DFT results

Ti(N3)Cl3 [P-1] / r2SCAN+rVV10 / volume: 19.7 Å³/atom
NaBa2GdTe4 (sodium barium gadolinium telluride) [#122] / r2SCAN+rVV10 / volume: 41.7 Å³/atom